First-principles data

r2SCAN gives Fe3Sc2Si (No. 194) a density of states N(E) averaged over approximately EF ± 0.4 eV of 0.731 states/eV per atom, a degree of spin polarisation around EF of -37.39 % and a maximum site-projected spin moment of 2.361 Bohr magnetons.
rMS-RPBEl gives Ti2Ni (Fd-3m) a density of states N(E) averaged over approximately EF ± 0.4 eV of 1.275 states/eV per atom.
mBEEF gives SnNb3S6 (No. 182) a density of states N(E) averaged over approximately EF ± 0.4 eV of 0.335 states/eV per atom.
r2SCAN+D3(BJ)+SOC predicts that TaZr2TiSe8 (No. 10) has a density of states N(E) averaged over approximately EF ± 0.4 eV of 0.365 states/eV per atom.
r2SCAN gives AlNi3Te4 (No. 121) a density of states N(E) averaged over approximately EF ± 0.4 eV of 0.812 states/eV per atom.
PBEsol gives Si substituting for Mn in Cu2Sb-type MnAlGe (P4/nmm) (25% Si) a density of states N(E) averaged over approximately EF ± 0.4 eV of 0.593 states/eV per atom, a degree of spin polarisation around EF of -41.68 %, a cell spin magnetic moment of 3.149 Bohr magnetons and a maximum site-projected spin moment of 1.628 Bohr magnetons.
HSE06+D3(BJ) gives P substituting for Se (site 7 of 7) in HfZr4Se7Te3 (P3m1) (1 in 21) a density of states N(E) averaged over approximately EF ± 0.4 eV of 0.138 states/eV per atom.
PBEsol gives a neutral O interstitial in BaPtSnGe2 (I4mm) (25-atom cell) a density of states N(E) averaged over approximately EF ± 0.4 eV of 0.344 states/eV per atom.
SG4 predicts that Pd6NbMg (No. 123) has a density of states N(E) averaged over approximately EF ± 0.4 eV of 0.560 states/eV per atom.
optB88-vdW gives the point defect Zr_Hf in TaHfB4 (No. 191) (1 in 4) (remark: doubtful) a density of states N(E) averaged over approximately EF ± 0.4 eV of 0.242 states/eV per atom.
PBEsol predicts that the point defect V_Sn^{×} (next to 4 C) in Sn3Si3C4Ge2 (No. 8) (36-atom cell) (remark: doubtful: the cell isn't fully relaxed) has a density of states N(E) averaged over approximately EF ± 0.4 eV of 0.230 states/eV per atom.
PBEsol gives a neutral H interstitial in VRh6Al (P4/mmm) (32-atom cell) a density of states N(E) averaged over approximately EF ± 0.4 eV of 0.778 states/eV per atom.
HISS predicts that AuIn2Sn2Sb (R-3m) (remark: doubtful) has a density of states N(E) averaged over approximately EF ± 0.4 eV of 0.426 states/eV per atom.
optB88-vdW predicts that the point defect Bi_Ca in Nb2CaSrO6 (No. 121) (1 in 4) has a density of states N(E) averaged over approximately EF ± 0.4 eV of 0.332 states/eV per atom.
PBEsol gives GaPtIrMn (No. 119) a density of states N(E) averaged over approximately EF ± 0.4 eV of 0.331 states/eV per atom and a maximum site-projected spin moment of 3.473 Bohr magnetons.
r2SCAN+SOC predicts that Ga substituting for As in Hf4IrAs (P4/mcc) (1 in 4) has a density of states N(E) averaged over approximately EF ± 0.4 eV of 0.847 states/eV per atom.